Computed values

formula  symmetry  functional  lowest optical phonon at the zone centre (negative if imaginary) [cm⁻¹]
Ta₂NbC₃  P3̄m1, No. 164  SevenNet-0 (machine-learned potential)  78.33
SnGe₄C  P3m1, No. 156  PET-MAD-S 1.6 (machine-learned potential)  44.96
PbSiGe₂  R3m, No. 160  PET-OMat-S (machine-learned potential)  39.89
Ti₃CN₂  P3̄m1, No. 164  PBEsol  182.2
PtPdSi₂  Pmc2₁, No. 26  PBE  46.16
SrLaBi  I4/mmm, No. 139  PET-MAD-S 1.6 (machine-learned potential)  35.08
PtPd2Hg  C2/m  PBE  77.58
Pd₂TeSe₃  P2₁, No. 4  MACE-MPA-0 (machine-learned potential)  54.50
CoNiCu  Imm2  PET-OMat-S (machine-learned potential)  165.9
Ga3Al2AsSb4  Cm  SevenNet-0 (machine-learned potential)  51.34
Ta₃NbC₄  P4/mmm, No. 123  PET-MAD-S 1.6 (machine-learned potential)  10.78
MgZn₄SSe₄  R3m, No. 160  PET-OMat-S (machine-learned potential)  34.91
ScAlO₃ (scandium aluminate)  R3c, No. 161  PBE  227.6
YSc2In2N5  C2/m  MACE-MPA-0 (machine-learned potential)  109.1
Mg₄ZnO₅  C2/m, No. 12  PBEsol  144.3
W₅Mo₂  C2/m, No. 12  EAM (force field)  93.29